MgW₄AlC₂ (P6̄m2, #187) was studied in DFT-PBEsol, where its formation energy equals 0.05 eV/atom.
Ni3CuN (Pm-3m) was studied in SOGGA11, where its formation energy equals -0.07 eV/atom.
Cs₃LaSc₂S₆ (Cm, #8) was studied in DFT (LDA), where its formation energy equals -1.89 eV/atom.
Mn₃Pb (P6₃/mmc, #194) was studied in DFT (LDA) (remark: doubtful: it includes the strain energy of another functional's geometry), where its formation energy equals 0.91 eV/atom.
Within MACE-MPA-0 (machine-learned potential), AgInSTe (I212121) is found to have a formation energy of -0.35 eV/atom.
Nb₄V₂Mo₃ (P3̄m1, #164) was studied in DFT-HSE06 (remark: doubtful: it includes the strain energy of another functional's geometry), where its formation energy equals -0.06 eV/atom.
Within RPA@r2SCAN, RuIr3 (Pm-3m) is found to have a formation energy of -0.04 eV/atom.
MgZnGa (F4̄3m, #216) was studied in DFT-r2SCAN, where its formation energy equals -0.08 eV/atom.
Ga5PAsSb3 (Imm2) was studied in N12 (remark: doubtful: it includes the strain energy of another functional's geometry), where its formation energy equals -0.19 eV/atom.
Within r2SCAN+D3(BJ)-ATM, YGaV2O8 (I-4) is found to have a formation energy of -2.68 eV/atom.
Within DFT-HSE06, Pt5SnSb (P4/mmm) is found to have a formation energy of -0.49 eV/atom.
palladium dioxide (R3̄m, #166) was studied in rVV10, where its formation energy equals -0.50 eV/atom.
B₅N₃P₂ (Cm, #8) was studied in TPSS (remark: doubtful: it includes the strain energy of another functional's geometry), where its formation energy equals -0.49 eV/atom.
Hf3TiCN3 (Pm-3m) was studied in AM05, where its formation energy equals -1.79 eV/atom.
KYS2 (P-3m1) was studied in DFT-HSE06, where its formation energy equals -2.04 eV/atom.
LaRhPb₃ (I4mm, #107) was studied in DFT-HSE06, where its formation energy equals -0.50 eV/atom.
Ti₃NbW₂Al₂ (I4mm, #107) was studied in SCAN (remark: doubtful: it includes the strain energy of another functional's geometry), where its formation energy equals -0.29 eV/atom.
Within rVV10, PtZrSe₃Te (P3m1, #156) is found to have a formation energy of -0.71 eV/atom.
Bi₂InTe₄Cl (C2/m, #12) was studied in DFT-PBEsol, where its formation energy equals -0.33 eV/atom.
Within optB86b-vdW, Cu₂CdSiSTeSe₂ (Cm, #8) (remark: doubtful: it includes the strain energy of another functional's geometry) is found to have a formation energy of -0.34 eV/atom.
CuCd2GaTe4 (I-4) was studied in DFT-HSE06, where its formation energy equals -0.50 eV/atom.
TmBi₂Se₄Br (P4/mmm, #123) was studied in MACE-MPA-0 (machine-learned potential), where its formation energy equals -0.80 eV/atom.
Within DFT-PBEsol, Nb₂V₃Al (R3̄m, #166) is found to have a formation energy of -0.13 eV/atom.
Hf₂ScMn₃Ge₃ (Amm2, #38) was studied in DFT-r2SCAN, where its formation energy equals -0.65 eV/atom.